{"formula": "ordered In₀.₅Al₁.₅O₃", "sg": "Pna2₁, #33", "xc": "r2SCAN", "E_f [eV per atom]": -2.90}
{"formula": "Ag1 O2 Rh1", "sg": "P6₃/mmc, #194", "xc": "r2SCAN+rVV10", "E_f [eV per atom]": -0.74}
{"formula": "ZrSnTe", "sg": "P4/nmm", "xc": "r2SCAN+rVV10", "E_f [eV per atom]": -0.83}
{"formula": "beta-MoSi2", "sg": "P6222", "xc": "r2SCAN", "E_f [eV per atom]": -0.44, "expt.": "MoSi2 (I4/mmm): formation enthalpy -31 kcal/mol (298 K)"}
{"formula": "Li2Ca4O5", "sg": "P-3m1", "xc": "r2SCAN", "E_f [eV per atom]": -2.87}
{"formula": "Be2 Ru1 Si1", "sg": "F-43m, #216", "xc": "r2SCAN", "E_f [eV per atom]": -0.11}
{"formula": "Hg1 S6 Ti1 Zr2", "sg": "P3m1, #156", "xc": "r2SCAN", "E_f [eV per atom]": -1.49}
{"formula": "ordered PbI₁.₅Br₀.₅", "sg": "R3m, #160", "xc": "r2SCAN+rVV10", "E_f [eV per atom]": -0.76}